Simulation summary

compound	space group	case	method	remark	result
delafossite CuAlO2	R-3m	-3% biaxial strain in the (0001) plane, other dimensions held	PET-OMat-S (machine-learned potential)	-	energy relative to the unstrained cell 22.78 meV/atom; mean in-plane stress, positive in tension -12.67 GPa
zincite (ZnO)	-	-0.75% (0001) biaxial strain	rigid-ion Morse (force field)	-	energy relative to the unstrained cell 0.794 meV/atom; mean in-plane stress, positive in tension -1.478 GPa
α-CaF2	-	+1.5% (001) biaxial strain	DFT (LDA)	-	energy relative to the unstrained cell 3.605 meV/atom; mean in-plane stress, positive in tension 2.901 GPa
omega-phase Ti	-	+1% uniaxial deformation along [1-100], cell otherwise fixed	PET-OMAD-S (machine-learned potential)	-	energy relative to the unstrained cell 0.959 meV/atom; uniaxial stress, positive in tension 1.877 GPa
beta-cristobalite SiO2	I-42d	(110)-plane biaxial strain: -4.5%, cell clamped out of plane	PET-OMAD-S (machine-learned potential)	-	energy relative to the unstrained cell 15.51 meV/atom; mean in-plane stress, positive in tension -3.830 GPa
NaTlO2 (sodium thallium oxide)	R-3m	-2% (0001) biaxial strain	PBEsol+D3(BJ)	-	energy relative to the unstrained cell 7.215 meV/atom; mean in-plane stress, positive in tension -4.526 GPa
cubic BAs	-	-2.25% uniaxial deformation along [110], cell otherwise fixed	PET-MAD-S 1.6 (machine-learned potential)	-	energy relative to the unstrained cell 6.909 meV/atom; uniaxial stress, positive in tension -7.326 GPa
ordered Mg0.75Zn0.25O	Pm-3m	-2% (001) biaxial strain	PBEsol+D3(BJ)	-	energy relative to the unstrained cell 8.880 meV/atom; mean in-plane stress, positive in tension -7.792 GPa
Sr2NH	R-3m	+2.4% uniaxial strain along [11-20], other dimensions held	DFT (PBEsol)	-	energy relative to the unstrained cell 3.452 meV/atom; uniaxial stress, positive in tension 2.448 GPa
AlBP2	P-4m2	+1% uniaxial strain along [100]	PBE+D3	-	energy relative to the unstrained cell 0.945 meV/atom; uniaxial stress, positive in tension 1.947 GPa
BaHgO2	R-3m	-0.5% biaxial strain in the (0001) plane	DFT (LDA)	-	energy relative to the unstrained cell 0.244 meV/atom; mean in-plane stress, positive in tension -0.363 GPa
SrMg2Sb2	P-3m1	-2% biaxial strain in the (0001) plane	PET-OMat-S+D3(BJ) (machine-learned potential)	-	energy relative to the unstrained cell 6.731 meV/atom; mean in-plane stress, positive in tension -1.890 GPa
AlB2N2P	P3m1	-2% biaxial strain in the (0001) plane	BLYP	-	energy relative to the unstrained cell 11.31 meV/atom; mean in-plane stress, positive in tension -9.269 GPa
Mo	Im-3m	shear strain of +3% between the [001] and [110] directions	DFT (PBEsol)	doubtful	energy relative to the unstrained cell 5.147 meV/atom
LiPN2	I-42d	uniaxially strained by -1% along [100]	MACE-MPA-0 (machine-learned potential)	-	energy relative to the unstrained cell 0.520 meV/atom; uniaxial stress, positive in tension -1.731 GPa
MgO	Fm-3m	+2.4% biaxial strain in the (001) plane, other dimensions held	rigid-ion Morse (force field)	-	energy relative to the unstrained cell 12.38 meV/atom; mean in-plane stress, positive in tension 8.049 GPa
body-centered cubic Ta	-	(001)-plane biaxial strain: +3%, cell clamped out of plane	PET-OMAD-S (machine-learned potential)	-	energy relative to the unstrained cell 34.43 meV/atom; mean in-plane stress, positive in tension 9.838 GPa
AlBNP	P3m1	-0.5% uniaxial strain along [11-20]	PET-OMat-S (machine-learned potential)	-	energy relative to the unstrained cell 0.327 meV/atom; uniaxial stress, positive in tension -1.711 GPa
cooperite (PtS)	-	+1% uniaxial deformation along [001], cell otherwise fixed	GFN1-xTB (tight binding)	doubtful: it relaxed to a cell whose proportions differ from the given one's by over 8%	energy relative to the unstrained cell 1.442 meV/atom; uniaxial stress, positive in tension 2.415 GPa
Ni2Ga3 intermetallic	P-3m1	+2% (0001) biaxial strain	PET-OMAD-S (machine-learned potential)	-	energy relative to the unstrained cell 8.400 meV/atom; mean in-plane stress, positive in tension 4.777 GPa
GaAlN2	P4/mmm	-2% uniaxial strain along [001]	DFT (LDA)	-	energy relative to the unstrained cell 4.525 meV/atom; uniaxial stress, positive in tension -8.121 GPa
tetragonal BaO2	I4/mmm	-1.2% (001) biaxial strain	DFT (r2SCAN)	-	energy relative to the unstrained cell 3.397 meV/atom; mean in-plane stress, positive in tension -2.497 GPa
sphalerite ZnSe	-	-2% (001) biaxial strain	DFT (PBE)	-	energy relative to the unstrained cell 4.734 meV/atom; mean in-plane stress, positive in tension -1.555 GPa
Mg2Si (magnesium silicide)	Fm-3m	uniaxially strained by +2% along [111]	RPBE	-	energy relative to the unstrained cell 2.674 meV/atom; uniaxial stress, positive in tension 1.921 GPa
half-Heusler LiZnP	-	-1.5% uniaxial deformation along [001], cell otherwise fixed	PET-MAD-S 1.6 (machine-learned potential)	-	energy relative to the unstrained cell 1.480 meV/atom; uniaxial stress, positive in tension -2.037 GPa
D022 TiAl3	-	(001)-plane biaxial strain: +1.5%, cell clamped out of plane	EAM (force field)	doubtful: it relaxed to a cell whose proportions differ from the given one's by over 8%	energy relative to the unstrained cell 5.844 meV/atom; mean in-plane stress, positive in tension 3.553 GPa
zinc-blende Sn0.5Ge0.5	-	-1.5% (001) biaxial strain	GFN1-xTB (tight binding)	-	energy relative to the unstrained cell 2.782 meV/atom; mean in-plane stress, positive in tension -1.070 GPa
BaAlGeH	P3m1	+1.6% uniaxial deformation along [0001], cell otherwise fixed	DFT (PBE)	-	energy relative to the unstrained cell 0.947 meV/atom; uniaxial stress, positive in tension 0.963 GPa
B3N2P	I-4m2	+1% biaxial strain in the (100) plane	AM05	-	energy relative to the unstrained cell 3.115 meV/atom; mean in-plane stress, positive in tension 6.789 GPa
fluorite-type AuGa2	-	(001)-plane biaxial strain: +3%, cell clamped out of plane	DFT (PBEsol)	doubtful	energy relative to the unstrained cell 18.52 meV/atom
rock-salt PbSe	Fm-3m	+2.25% (001) biaxial strain	GFN1-xTB (tight binding)	-	energy relative to the unstrained cell 22.27 meV/atom; mean in-plane stress, positive in tension 5.774 GPa
ordered Mg0.5Zn0.5O	P-4m2	-0.8% (100) biaxial strain	PET-OMat-S+D3(BJ) (machine-learned potential)	-	energy relative to the unstrained cell 1.010 meV/atom; mean in-plane stress, positive in tension -1.692 GPa